## cubic GaCo2Ge(211) surface [Fm-3m, #225]
r2SCAN meta-GGA results
vacuum work function: 4.55 eV

## orthorhombic Al5Cu5Y2 [Pmmm, #47]
r2SCAN meta-GGA results
density: 5.44 g/cm3
E_compound − E_competing phases: -17 meV atom⁻¹
energy of cohesion: 4.29 eV per atom
DOS(EF): 0.27 per eV per atom

## orthorhombic RhScGe(101) surface [Pnma, #62]
r²SCAN+rVV10 results
vacuum work function: 3.58 eV

## rhombohedral Al2Zn3S6(01-12) surface [R3, #146]
r2SCAN meta-GGA results
surface energy per unit area: 0.72 J/m^2

## rhombohedral Pt7NiN16 [R-3, #148]
r2SCAN meta-GGA results
density: 12.45 g/cm3
E_compound − E_competing phases: 375 meV atom⁻¹
energy of cohesion: 4.70 eV per atom

## triclinic PdBi16Ge16Te47 [P1, #1]
r²SCAN+rVV10 results
mean atomic volume: 33.8 Å³ per atom

## tetragonal Sc10C3Sb4 [I4/mmm, #139]
r2SCAN meta-GGA results
bulk elastic modulus: 95 GPa

## monoclinic In9Ag17 [Cm, #8], compare: mixture
RPBE results
volume V from the Hammer–Hansen–Nørskov functional (RPBE): 20.73 Å³ per atom
RPBE formation energy: -0.029 eV per atom

## orthorhombic Co2TaZr2 [Immm, #71]
revTPSS results
enthalpy of formation: -0.24 eV per atom

## ZrTi4N [C2/c], dilute Ir solute
r2SCAN meta-GGA results
solution enthalpy ΔH_sol of iridium: -1.50 eV
enthalpy of dissolution per Ir atom at saturation: 1.23 eV
ΔV_rel(Ir): -10.4 Å^3

## GdHI2 [P63/mmc], (0001) surface
r²SCAN+rVV10 results
surface energy per unit area: 0.12 J/m^2

## orthorhombic MnHfGe2 [Pbam, #55]
r2SCAN meta-GGA results
bulk elastic modulus: 111 GPa